{"compound": "orthorhombic Ba2SmInTe5", "space_group": "No. 36", "method": "HSE06 hybrid DFT", "remark": "4f levels left out", "calculated Eg (direct) [eV]": 1.35, "calculated energy gap including spin-orbit interaction [eV]": 1.13, "calculated minimum vertical band gap in the presence of SOC [eV]": 1.13}
{"compound": "monoclinic C7H10O6", "space_group": "No. 4", "method": "HSE06 hybrid DFT", "calculated Eg (direct) [eV]": 6.37, "calculated energy gap including spin-orbit interaction [eV]": 6.29}
{"compound": "FePd4Cu4", "space_group": "I4/mmm", "method": "r2SCAN meta-GGA", "iron 3d density of states at the Fermi energy per eV per iron atom": 0.66, "palladium 4d density of states at the Fermi energy per eV per palladium atom": 0.24, "copper 3d density of states at the Fermi energy per eV per copper atom": 0.11}
{"compound": "trigonal Ac2AsH2Cl", "space_group": "No. 164", "method": "r2SCAN meta-GGA", "in-plane (ab) electron effective mass [m_0]": 0.40, "electron effective mass along [001] [m_0]": 0.41}